First-principles data

r2SCAN-D4//ωB97X-D3(BJ) run on gas-phase reaction MoOF4 + Si(OH)(CH3)(OSiH3)2 → MoO(OSi(CH3)(OSiH3)2)F3 + HF, second reactant: a molecular model of a silanol beside a methyl; surface modeled: a low-k organosilicate (remark: not checked against measurements; the new group bends back onto the metal, which a surface may not allow) finished: reaction enthalpy at 298 K = -12.8 kJ/mol
HSE06-D3(BJ)//r2SCAN+rVV10 run on (111) facet of SrF2, reaction Sr* + 2 F* + SiH4(g) → Sr vacancy + SrHF(g) + SiH3F(g) at a top Sr atom (originally bonded to 7 F), 1.29 nm² supercell (remark: r2SCAN+rVV10 missed its lab check on which materials etch) finished: overall reaction energy per atom removed = 7.75 eV
optB88-vdW//rev-vdW-DF2 run on reaction Ru(CH2CHCH2)(CH2CCH2)(cod)* → Ru(CH2CHCH2)(cod)* + CH2CCH2* on Ru(0001), cod: 1,5-cyclooctadiene (remark: this method puts whole depositions too far uphill; a bond is so stretched that an adsorbate may be little more than its pieces) finished: reaction energy (each species adsorbed separately) = -0.46 eV
ωB97M-V//r2SCAN+rVV10 run on amorphous TiO2 with 4.1×10¹⁴ OH/cm², inhibitor layer of (dimethylamino)trimethylsilane (bound by SiMe3(NMe2) + H* → SiC3H9* + C2H7N), surface cell area 1.46 nm² (remark: r2SCAN+rVV10 missed its lab check on layers' densities and losses; one patch of a glass that a learned potential made) finished: saturation coverage (until sites run out or further molecules gain over 0.7 eV less than the first) = 3.4 molecules per nm²
r2SCAN-D4//ωB97X-D3(BJ) run on gas-phase dipolar dissociation e⁻ + InH3(PH3) → InH3⁻ + PH3⁺ + e⁻ (remark: not checked against measurements) finished: thermochemical threshold energy at 0 K = 9.45 eV
TASK run on near-interface H interstitial in the m-ZrO2(001)/a-SiO2 stack, m-ZrO2 side, d = 4.7 Å from interface 1, q = +1: bonded to 1 O, q = -1: bonded to 3 Zr (remark: one site in one model; shallow levels aren't counted) finished: stable charge with the Fermi level at the VBM of monoclinic ZrO2 = 1 e, stable charge with the Fermi level at the CBM of monoclinic ZrO2 = -1 e
ωB97X-D3(BJ) run on gaseous TiH2⁻, quartet, anion of: titanium dihydride (remark: a ground state's spin is unsure) finished: Ti-H distance (center to ligand) = 1.873 Å, H-Ti-H angle = 117 degrees
HSE06 run on cubic BAs, interstitial aluminum (remark: a lower state may be missing; a less sure level; may be too deep; this method missed its lab check) finished: transition level above valence band (+1/0) = 1.77 eV, transition level below conduction band (+1/0) = 0.06 eV
rev-vdW-DF2 run on CH3Cl(ads) on Al3Ti(110) with Al termination (remark: this method missed its lab check on binding energies) finished: harmonic free energy of adsorption at 10 Pa (200 °C) = 0.71 eV, harmonic free energy of adsorption at 10 Pa (300 °C) = 0.90 eV, harmonic free energy of adsorption at 10 Pa (400 °C) = 1.10 eV
B3LYP-D4/C-PCM with no outer waters run on aqueous species YF6³⁻, singlet state, octahedral geometry finished: zero-point energy = 19.9 kJ/mol, harmonic wavenumber of the symmetric stretch of the bonds to Y = 413 cm-1, coordination number of Y = 6
PBEsol run on monolayer GeS in the SnS structure, +2% strain in the ZZ direction, AC lattice constant fixed, relaxed from a polar geometry (remark: not checked against measurements) finished: valence band maximum relative to the vacuum above = -4.785 eV, conduction band minimum relative to the vacuum above = -3.336 eV
rev-vdW-DF2 run on CH2NC adsorbed on Ni(111) finished: shortest bond from adsorbate C to surface Ni = 1.87 Å, longest C-N bond length within the adsorbate = 1.31 Å, longest C-H bond length within the adsorbate = 1.10 Å
r2SCAN+rVV10 run on slab model of the orthorhombic Pca21 HfO2 (010) surface (free-standing, 2 cation layers), top and bottom surfaces each with 2 adsorbed H2O per 26 Å² cell, polar direction c (remark: not checked against measurements) finished: effective coordination number in cation layer 1 (counted from the surface, mean of both faces) = 6.8
r2SCAN run on amorphous indium gallium oxide with an atomic In:Ga ratio of 3:1, O atom (bonded to 4 In; 3.26 Å from the defect) at an O vacancy holding one H (charge +1; as H on metal; the missing O was bonded to 3 In; nearest metals In at 2.0 Å, In at 2.1 Å, In at 2.2 Å, In at 3.7 Å and In at 3.7 Å) (remark: not checked against measurements; a learned potential made the glass; without the cell's charged background, about 0.2 eV higher per unit of positive charge; with the core hole its sign may differ) finished: initial-state O 1s binding-energy shift (relative to its element's mean in the defect-free film) = -0.04 eV, initial-state O 1s binding-energy shift (relative to the same atom without the defect) = 0.18 eV
RPBE + a wind-force scattering model run on cubic Cu (#225), vacancy-mediated jump of one Mg solute atom into an adjacent vacant Cu site, hop length 2.53 Å, hop vector (0, 0.5, 0.5) in units of the lattice vectors a, b, c (remark: the same calculation in r2SCAN missed its lab check; the calculated sign isn't robust) finished: electron-wind coefficient K, the wind's effective charge times the resistivity (negative if pushed along the electron flow) (current along the jump) = -8 μΩ cm
r2SCAN+rVV10 run on N2 on substrate-free graphene, associative (non-dissociative) adsorption at 0.77 nm⁻² finished: deformation energy of the surface = 0.00 eV, deformation energy of the adsorbate = 0.00 eV, interaction energy of the deformed adsorbate and surface = -0.12 eV, nonlocal dispersion term of the adsorption energy = -0.08 eV, zero-point energy change on adsorption = 0.01 eV, highest harmonic wavenumber of the adsorbate = 2422 cm-1
transition-state theory on rev-vdW-DF2//r2SCAN+rVV10 run on amorphous SiO2 with 4.1 OH per nm², tricarbonyl(cycloheptatriene)molybdenum adsorbed on a full inhibitor layer of acetic acid (bound by AcOH + OH* → C2H3O2* + H2O; 3.4 per nm²), 1.45 nm² cell (remark: not checked against measurements; one patch of a glass that a learned potential made; the slab has a lower form; with estimated vibrations) finished: Arrhenius activation energy of molecular desorption (250 °C) = 0.52 eV, log10 of the rate constant of molecular desorption in s⁻¹ (150 °C) = 11.7, log10 of the rate constant of molecular desorption in s⁻¹ (250 °C) = 12.9
ωB97M-V/C-PCM//B3LYP-D4 run on the aqueous oxidation of the Si-Ge bond of SiHF2-GeH3 (a cluster model of SiGe) by HO2⁻, 3 further explicit waters, etchant at 1 mol/L, multistep oxidation (remark: this method missed its lab check; the change with temperature is unreliable; ωB97M-V's barriers for Ge and SiGe are far above those from measured etch rates) finished: log10 of the Eyring rate per bond in s⁻¹ (80 °C, 1 mol/L of etchant) = 7.1
r2SCAN+rVV10 run on yttrium-doped wurtzite Al0.67Sc0.33N (8.33% of cation sites), zero stress, single Al28Sc16Y4N48 SQS, homogeneous polarization switching via the nonpolar h-BN-like phase (remark: not checked against measurements) finished: switching barrier = 89.9 meV per formula unit, energy of the reversed state relative to the start, with the dopants left in place = 4.3 meV per formula unit
scalar-relativistic MP2 run on isolated K⁰–Zr⁰ atom pair, lowest-lying state found, central collision (b = 0), energy in the centre-of-mass frame (remark: not checked against measurements) finished: distance of closest approach (at 1000 eV) = 0.558 Å
r2SCAN on r2SCAN+rVV10 geometries run on clean amorphous InGaZnO4 surface, surface Zn atom (bonded to 3 O, and to Cl of the adsorbate; 1.5 Å below the adsorbate-free surface's top heavy atom) beside reacted Cl2 (split into Cl (on Zn) and Cl (on O and Zn)), 0.86 nm⁻² coverage (remark: one small patch, and a learned potential made the glass; other products may be lower) finished: Bader charge of Zn (ground state) = 1.26 e, Bader charge of Zn (with the core hole, counting its charge) = 1.85 e
optB88-vdW//r2SCAN+rVV10 run on TiN (100), bare, reaction [CH3O]* + Mo(NtBu)2(NMe2)2 → NMe2* + [CH3O]Mo(NtBu)2(NMe2) (Mo(NtBu)2(NMe2)2 = bis(tert-butylimido)bis(dimethylamido)molybdenum) at a full inhibitor layer of trimethoxy(propyl)silane (bound by Si(nPr)(OMe)3 → SiC5H13O2* + CH3O*; 1.7 per nm²), surface cell area 1.78 nm² (remark: not checked against measurements; a higher saddle may lie on the way; an unconfirmed saddle; its electronic state is in doubt) finished: activation barrier (from the adsorbed state) = 1.89 eV
r2SCAN+rVV10 run on yttrium-doped wurtzite GaN (16.7% of cation sites), (0001)-oriented film at -1% biaxial strain, single Ga40Y8N48 special quasirandom structure, lowest unconstrained polarization-switching path found for 48 formula units finished: volume per cation site (at the transition state) = 24.56 Å³, c/a ratio (at the transition state) = 1.650, computed band gap (at the transition state) = 2.16 eV
DLPNO-CCSD(T)/CBS//B3LYP-D4 plus ωB97M-V/SMD solvation run on aqueous cleavage of the Si-O bond of Si(OH)2-O in the ring Si(OH)2O(Si(OH)2O) (a cluster model of strained SiO2) by OH⁻, microsolvated by 3 extra waters, 1 mol/L etchant, associative route (remark: this method missed its lab check) finished: Gibbs energy of the reactant complex relative to the separated reactants (25 °C) = -38.8 kJ/mol, Gibbs energy of the first transition state relative to the separated reactants (Si-O forms and 2 H transfers, 25 °C) = 10.3 kJ/mol, Gibbs energy of the intermediate relative to the separated reactants (adduct, 25 °C) = -63.0 kJ/mol, Gibbs energy of the second transition state relative to the separated reactants (Si-O breaks, 25 °C) = -59.4 kJ/mol, Gibbs energy of the product complex relative to the separated reactants (25 °C) = -113.1 kJ/mol